Calculations on Ge hopping along Si⁰-Ge(for Si³⁺)-O at a Si(110)/SiO2 interface, model D (entry 1: Si-Si 2.29 Å, Si-O-Si 115°) with PET-MAD (a learned potential) yield an E$_{form}$ vs. the atom in crystalline Si of 4.70 eV and a ΔE of the hop of -1.07 eV.

With PET-MAD (a learned potential), we obtain for Si hopping along Si⁰-Si³⁺-O at a Si(110)/SiO2 interface, model C (entry 72: Si-Si 2.43 Å, Si-O-Si 153°) at -5.0% strain an E$_{form}$ vs. the atom in crystalline Si of 3.12 eV and a migration energy barrier of 0.158 eV.

With PET-MAD (a learned potential), we obtain for Pb hopping along Si¹⁺-O-Si⁴⁺ at a Si(110)/SiO2 interface, model A (across 28: Si-O-Si 150°) at -0.1% strain an E$_{form}$ vs. the atom in crystalline Si of 0.722 eV and a ΔE of the hop of 1.25 eV.

Calculations on the O–Si⁴⁺–O migration pathway of carbon around site 28 at the interface between Si(110) and SiO$_2$ (model A, Si–O–Si angles of 143° and 150°) with PET-MAD (a learned potential) yield an E$_{form}$ vs. the atom in crystalline Si of 4.68 eV and a ΔE of the hop of 0.0864 eV.